First-principles data

| crystal | space group | case | functional | remark | result | experiment |
|---|---|---|---|---|---|---|
| MoSeS | P-3m1 | neutral vacancy on the Se sublattice, Se-rich conditions | r2SCAN+rVV10 | - | defect formation energy 2.7 eV | - |
| bcc Ta | - | (310)-oriented surface | r2SCAN+rVV10 | - | surface energy σ 3.1 J m⁻² | Ta (bcc, Im-3m): mean surface energy = 2.8 J/m² |
| Sr4PdSe3 | R-3m | - | r²SCAN | - | heat of formation -1.9 eV per atom | - |
| Ir2Ge5 | C2/c | - | r²SCAN | - | calculated bandgap energy 0.0 eV | - |
| ScWO5 | C2/c | - | r2SCAN+U | the magnetic order is undecided | net magnetization 0.1 Bohr magnetons per atom | - |
| Ti3Mo2Si3C | P63/mcm | face: (0 0 1) | r2SCAN, with faces that a learned potential relaxed and DFT didn't | - | E_f (5 nm NP, from slabs relaxed by MLIP, not DFT) -0.477 eV per atom | - |
| Mn3In2Cl8 | P63/mmc | - | HSE06 | - | calculated Eg (direct) 3.65 eV | - |
| SrSn | Cmcm | (111)-oriented surface | r²SCAN | - | E_vac − EF 3.4 eV | - |
| Ta3Ru12Ga10Ge | Amm2 | (001) surface | the study of adsorption in HSE06+D4 (starting from r2SCAN's structures) | - | energy of adsorption of CO from the D4-corrected HSE06 hybrid functional -0.62 eV | - |
| HfMoO5 | Pnma | - | HSE06 | - | calculated bandgap energy 3.8 eV | - |
| Hg2(S2)(SO4) | C2 | - | QSGW | - | calculated bandgap energy 4.3 eV | - |
| AgNiCo4S8 | F-43m | - | r²SCAN | - | ρ 5.02 g/cm^3; ΔE vs. competing phases 29 meV/atom; cohesive energy per atom 4.03 eV per atom; DOS at the Fermi level 0.35 per eV per atom | - |